DFT results

formula & case & functional & remark & energy of formation for charge state +1 [eV] & energy of formation for charge state 0 [eV] & energy of formation for charge state -1 [eV] \\
\hline
nitrogen incorporated in place of oxygen in the amorphous Ga2O3 network & O site with O–Ga bonds of 1.83, 1.93 and 1.95 Å before defect formation, ε_F at the CBM, μ = ½E(N2) and ½E(O2) & HSE06 (relaxed in HSE06) & a learned potential made the glass; not checked against measurements, and a related check on crystals missed; one site in one model & 6.14 & 4.72 & 2.86 \\